cubic Au1 Ga1 V6 (Pm-3, #200)
functional: r2SCAN meta-GGA
states at the Fermi level per eV per atom of its element (V 3d): 1.31
states at the Fermi level per eV per atom of its element (Au 5d): 0.24
states at the Fermi level per eV per atom of its element (Ga 4s): 0.022
states at the Fermi level per eV per atom of its element (Ga 4p): 0.24

Ba5RhIn (C2/c)
functional: r2SCAN meta-GGA
net magnetic moment: 0.00 μB per atom

tetragonal Au3 Pd1 (I4/mmm, #139)
functional: r2SCAN meta-GGA
states at Fermi level with spin-orbit coupling: 0.31 per eV per atom

tetragonal Al4 Ni3 Rh1 (P4/mmm, #123)
functional: r2SCAN meta-GGA
volume: 12.1 Å³ per atom

Li3BO3 (P21/c)
functional: r2SCAN meta-GGA
gap slope with pressure: 92.8 meV/GPa
calculated gap slope with log volume: -7.17 eV
calculated least direct gap slope with log volume: -7.19 eV
hydrostatic bulk modulus: 77.2 GPa

tetragonal Ru1 Zr2 (I4/mmm, #139)
functional: r2SCAN meta-GGA
electrons outside the atoms per formula unit: 0.12

orthorhombic Pt4 Y2 Zn3 (Cmce, #64)
functional: r2SCAN meta-GGA
states at Fermi level with spin-orbit coupling: 0.33 per eV per atom
cohesive energy with spin-orbit coupling: 4.63 eV/atom

orthorhombic Hf1 N6 Ti4 (Cmcm, #63)
functional: r2SCAN meta-GGA
plasma frequency: 3.14 eV
rms Fermi velocity: 3.33 ×10⁵ m/s
resistivity times mean free path: 18.3 ×10⁻¹⁶ Ω m²
lowest plasma frequency: 1.61 eV
highest plasma frequency: 4.22 eV
resistivity times mean free path along best axis: 11.4 ×10⁻¹⁶ Ω m²

orthorhombic Cs2 O4 P1 Rb1 (Imm2, #44)
functional: r2SCAN meta-GGA
formation energy: -2.31 eV per atom

monoclinic Li1 O7 P2 V1 (P2_1, #4)
functional: r²SCAN+U
bulk modulus: 70 GPa

trigonal O8 Tl1 V1 W2 (P-3m1, #164)
functional: r²SCAN+U
distance to the next valence band of its spin: 0.05 eV

triclinic C4H7NO6P2S2 (P-1, #2)
functional: HSE06 hybrid DFT
calculated least direct gap: 3.97 eV
calculated band gap with spin-orbit coupling: 3.87 eV